Calculated properties

## As4Ba3P2Sr3 [P-62m, #189]
HSE06 results
ε_∞: 6.83
refraction index: 2.61
n_max − n_min: 0.464
sub-gap reflectivity R: 0.199
electronic part of the polarisability (α_el): 61.1 Å³ per formula unit

## ZnMn2O4 [I41/a]
HSE06 results
ε_∞: 4.71
refraction index: 2.17
n_max − n_min: 0.187
sub-gap reflectivity R: 0.136
electronic part of the polarisability (α_el): 9.90 Å³ per formula unit
lab value: ZnMn2O4 (hetaerolite, I41/amd): refractive index 2.14 (at 589 nm, along c)

## FeZrCl6 [C2/c]
HSE06 results
ε_∞: 3.35
refraction index: 1.83
n_max − n_min: 0.160
sub-gap reflectivity R: 0.086
electronic part of the polarisability (α_el): 21.0 Å³ per formula unit

## Ba2HfS3Se [Immm, #71]
r2SCAN and r2SCAN+rVV10 results
ε_∞: 6.38
ionic dielectric constant: 36.3
refraction index: 2.53
n_max − n_min: 0.170
sub-gap reflectivity R: 0.187
electronic part of the polarisability (α_el): 30.5 Å³ per formula unit

## GaO4PdZn [C2/m, #12]
HSE06 results
ε_∞: 5.36
refraction index: 2.32
n_max − n_min: 0.154
sub-gap reflectivity R: 0.157
electronic part of the polarisability (α_el): 10.9 Å³ per formula unit

## strontium gallate (SrGa2O4) [P21/c, #14]
r2SCAN results
ε_∞: 3.22
ionic dielectric constant: 8.03
refraction index: 1.79
n_max − n_min: 0.039
sub-gap reflectivity R: 0.081
electronic part of the polarisability (α_el): 10.0 Å³ per formula unit

## F6SnSr [Fm-3m, #225]
HSE06 results
ε_∞: 1.75
refraction index: 1.32
n_max − n_min: 0.000
sub-gap reflectivity R: 0.019
electronic part of the polarisability (α_el): 8.04 Å³ per formula unit

## niobium titanium phosphate (TiNb(PO4)3) [R3c, #161]
r2SCAN results
ε_∞: 3.51
ionic dielectric constant: 9.10
refraction index: 1.87
n_max − n_min: 0.049
sub-gap reflectivity R: 0.092
electronic part of the polarisability (α_el): 25.7 Å³ per formula unit

## Ba6Nb2O11 [P1, #1]
HSE06 results
ε_∞: 3.83
refraction index: 1.96
n_max − n_min: 0.025
sub-gap reflectivity R: 0.105
electronic part of the polarisability (α_el): 38.9 Å³ per formula unit

## Ba3Ho2Cu2PtO10 [C2/m]
r2SCAN and HSE06 results
ε_∞: 4.35
ionic dielectric constant: 10.3
refraction index: 2.09
n_max − n_min: 0.158
sub-gap reflectivity R: 0.124
electronic part of the polarisability (α_el): 32.3 Å³ per formula unit

## As2HgO6 [P-31m, #162]
r2SCAN results
ε_∞: 4.35
ionic dielectric constant: 8.34
refraction index: 2.09
n_max − n_min: 0.055
sub-gap reflectivity R: 0.124
electronic part of the polarisability (α_el): 13.0 Å³ per formula unit

## H7Mg3Mn [P63/mmc, #194]
HSE06 results
ε_∞: 4.32
refraction index: 2.08
n_max − n_min: 0.052
sub-gap reflectivity R: 0.123
electronic part of the polarisability (α_el): 12.0 Å³ per formula unit